Task: estimate the binary-encounter-Bethe (BEB) theory on Hartree-Fock orbitals with an ωB97M-V threshold result for gaseous MnBr(CO)2 (name: bromodicarbonylmanganese) (remark: not checked against measurements; Hartree-Fock's electronic state may differ from DFT's).
Answer: total ionisation cross section σ_ion for 50 eV electrons 11.1 Å², total ionisation cross section σ_ion for 70 eV electrons 11.9 Å², total ionisation cross section σ_ion for 100 eV electrons 11.8 Å², total ionisation cross section σ_ion for 200 eV electrons 9.79 Å², total ionisation cross section σ_ion for 500 eV electrons 6.04 Å² and total ionisation cross section σ_ion for 1000 eV electrons 3.76 Å²

Q: What does ωB97M-V//PBE0-D3(BJ) give for the gas-phase reaction Ir(thd)(cod) + H2 → IrH(cod) + Hthd (cod: 1,5-cyclooctadiene, thd: 2,2,6,6-tetramethyl-3,5-heptanedionato) (remark: not checked against measurements)?
A: The enthalpy change of the reaction at 298 K is 192.5 kJ mol⁻¹, the Gibbs free energy of reaction at 298 K and 1 bar is 165 kJ mol⁻¹, the Gibbs free energy of reaction at 500 K and 1 bar is 144 kJ mol⁻¹ and the Gibbs free energy of reaction at 700 K and 1 bar is 125 kJ mol⁻¹.

Q: What does optB88-vdW//rev-vdW-DF2 give for the elementary step AlHI* + * → AlI* + H* on Mo(110) (remark: this method puts whole depositions too far uphill; an adsorbate has partly split)?
A: The energy change of the surface reaction, each species adsorbed on its own is -0.23 eV.

Task: estimate the transition-state theory on RPBE//r2SCAN+rVV10 result for the reaction Si2H6(g) → SiH3* + SiH3* (dissociative adsorption) at two top atoms that surface each other across a trough (bare Si and bare Si) on otherwise H-saturated Si(110) (cell cross-section 1.25 nm² parallel to the surface) (remark: r2SCAN+rVV10 missed its lab check on barriers; a barrierless path may exist).
Answer: log10 of the rate in s⁻¹ per unoccupied site for gas-phase reactant at 1 Torr crossing the barrier at 400 °C -5.1, log10 of the rate in s⁻¹ per unoccupied site for gas-phase reactant at 1 Torr crossing the barrier at 600 °C -3.3, log10 of the rate in s⁻¹ per unoccupied site for gas-phase reactant at 1 Torr crossing the barrier at 800 °C -2.1 and log10 of the rate in s⁻¹ per unoccupied site for gas-phase reactant at 1 Torr crossing the barrier at 1000 °C -1.3

Task: estimate the DD-PBE0 on HSE06 geometries result for a vacancy–vacancy defect pair (v_O–v_Al) in theta-Al₂O₃ in C2/m (charge +2, spin 3/2, on the Al site with 4 O at a mean 1.77 Å and the O site with 3 Al at a mean 1.83 Å, about Cs symmetry, nucleus: Al with 6 O at 1.85 to 2.02 Å, 1.91 Å from the atom with the most spin, mean of 2 alike) (remark: the ground state is unsure; the isotropic part lacks core polarization).
Answer: a_iso(²⁷Al) -7.97 MHz and ²⁷Al anisotropic hyperfine constant b (A∥ = a + 2b) 0.41 MHz

Task: estimate the HSE06 result for substitutional W on the Al site in AlSb.
Answer: maximum stable charge state 1 e and lower end of the stable charge-state range -1 e

Q: What does r2SCAN give for an O atom (bonded to 2 Ga and 1 Zn; 3.06 Å from the defect) at an O vacancy (charge 0; the missing O was bonded to 3 Ga; nearest metals Ga at 1.4 Å, Ga at 1.7 Å, Ga at 1.9 Å, Zn at 3.5 Å and Zn at 3.5 Å) in amorphous In-Ga-Zn-O (In:Ga:Zn = 1:3:2) (remark: not checked against measurements; a learned potential made the glass; with the core hole its sign may differ)?
A: The initial-state chemical shift of the O 1s binding energy from its mean in the defect-free film is -0.04 eV and the initial-state oxygen 1s core-electron binding energy minus that of the same atom without the defect is -0.32 eV.

Task: estimate the r2SCAN+rVV10 on rescaled rev-vdW-DF2 geometries result for W in place of one Cu atom 1.8 Å below the Cu(100) surface (remark: the same calculation in rev-vdW-DF2 missed its lab check on pure metals).
Answer: W_Cu defect formation energy with chemical potentials from solid W and solid Cu 2.21 eV and E_seg (vs. equivalent site 5.4 Å deep, negative when this site is preferred) 0.01 eV